Task: estimate the GGA-PBE result for tetragonal Cs$_2$InBiBrCl$_5$ [I4mm] (-0.75% strain applied along the [001] axis) (remark: doubtful: the k-points may have missed a band edge, or a crossing of bands).
Answer: m$_e$* 0.29 m₀

Q: What does r2SCAN meta-GGA give for Zn8S4Se3Te [P3m1]?
A: The m$_e$* is 0.16 m₀.

Q: What does DFT-LDA give for rhombohedral PbSi$_4$C$_5$ [R3m]?
A: The m$_e$* is 0.37 m₀.

Task: estimate the GGA-PBE result for Ag2La2Si3O10 [I4/mmm].
Answer: m$_e$* 0.57 m₀

Task: estimate the GGA-PBE result for trigonal Mg$_2$ZnO$_3$ [P$\bar{3}$m1] (ε$_{biax}$ = +2.4% in the (0001) plane, all other strains zero).
Answer: m$_e$* 0.31 m₀

Q: What does MS2 give for rhombohedral Pb$_7$S$_6$Se [R3m]?
A: The m$_e$* is 0.52 m₀.

Task: estimate the DFT-LDA result for Cd3MgZn2O6 [P31m] (remark: doubtful: the gap is so narrow that the bands may be inverted).
Answer: m$_e$* 0.09 m₀

Task: estimate the GGA-PBE result for rocksalt KBr (under an applied pressure of 4 GPa).
Answer: m$_e$* 0.36 m₀
Experimentally, KBr (Fm-3m) at ambient pressure has an electron mass of 0.7 m_e (polaron mass, cyclotron resonance).

Task: estimate the r2SCAN meta-GGA result for WSeO6 [P4mm].
Answer: m$_e$* 0.75 m₀

Q: What does SCAN give for rhombohedral In$_3$ScO$_6$ [R$\bar{3}$] (R$\bar{3}$-ordered, unlike-pair fraction 50%)?
A: The m$_e$* is 0.28 m₀.

Task: estimate the GGA-PBE result for tetragonal BaSrHfTiO$_6$ [P4/nmm] (-1.5% equibiaxial strain in (001)) (remark: doubtful).
Answer: m$_e$* 0.68 m₀

Task: estimate the AM05 result for rhombohedral ordered SnS$_{1.75}$Se$_{0.25}$ [R3m].
Answer: m$_e$* 0.42 m₀

Task: estimate the GLLB-SC result for Mg3Hg3Se5S [Cm] (+1.5% biaxial strain in the (001) plane).
Answer: m$_e$* 0.08 m₀

Q: What does GGA-PBE give for monoclinic SnPbTeSe [Cm] (remark: doubtful)?
A: The m$_e$* is 0.17 m₀.

Task: estimate the DFT-LDA result for tetragonal ScGaAlN$_3$ [I4mm] (-1% equibiaxial strain in (001)) (remark: doubtful).
Answer: m$_e$* 0.21 m₀

Q: What does AM05 give for trigonal GaBN$_2$ [P3m1]?
A: The m$_e$* is 0.40 m₀.

Task: estimate the GGA-PBE result for β-Cu$_2$HgI$_4$ [I$\bar{4}$2m] (uniaxial ε_[110] = +2.4%, ε$_⊥$ = 0).
Answer: m$_e$* 0.19 m₀

Task: estimate the GGA-PBEsol result for rhombohedral AlBiO3 [R3c].
Answer: m$_e$* 0.40 m₀

Task: estimate the r2SCAN meta-GGA result for monoclinic Al$_3$B$_5$N$_8$ [Cm].
Answer: m$_e$* 0.40 m₀

Task: estimate the PW91 result for a sheet of Sb2SeTe2 (+4.8% biaxial strain in its plane) (remark: doubtful: the gap is so narrow that the bands may be inverted).
Answer: m$_e$* 0.09 m₀

Q: What does GGA-PBE give for cubic Li$_3$SrAlTe$_4$ [P$\bar{4}$3m] (ε$_{biax}$ = +2% in the (001) plane, all other strains zero)?
A: The m$_e$* is 0.31 m₀.

Q: What does GFN1-xTB (tight binding) give for rutile (TiO$_2$)?
A: The m$_e$* is 1.16 m₀.
Measurements on TiO2 (anatase, I41/amd) find an electron mass of 1 m_e (approximate).

Task: estimate the DFT-LDA result for rhombohedral Ag$_3$SBr [R3].
Answer: m$_e$* 0.24 m₀

Task: estimate the vdW-DF-C09 result for Sr2HfTiO6 [C2/m].
Answer: m$_e$* 0.70 m₀

Task: estimate the PBE+D3(BJ) result for VI2 [P-3m1] (remark: doubtful).
Answer: m$_e$* 0.83 m₀

Q: What does BLYP give for monoclinic TaVO$_5$ [P2/m] (remark: doubtful)?
A: The m$_e$* is 1.00 m₀.

Task: estimate the DFT-LDA result for monoclinic ordered Ga$_{0.2}$Al$_{0.8}$Sb [Cm] (-1.2% equibiaxial strain in (100)).
Answer: m$_e$* 0.16 m₀

Task: estimate the r2SCAN meta-GGA result for β-HGaO2 [Pmn21].
Answer: m$_e$* 0.31 m₀

Task: estimate the GGA-PBE result for rhombohedral BaSnS$_2$ [R$\bar{3}$m].
Answer: m$_e$* 0.29 m₀

Task: estimate the rSCAN result for orthorhombic ordered Mg$_{0.75}$Zn$_{0.25}$O [Imm2] (-2% strain applied along the [100] axis).
Answer: m$_e$* 0.33 m₀

Q: What does GGA-PBEsol give for Al4AsSb3 [R3m]?
A: The m$_e$* is 0.10 m₀.

Task: estimate the GGA-PBEsol result for 2H-SiC [P6$_3$mc] (+1.6% equibiaxial strain in (10$\bar{1}$0)).
Answer: m$_e$* 0.36 m₀
Measurements on unstrained SiC (phase not stated) find an electron mass of 0.6 m_e.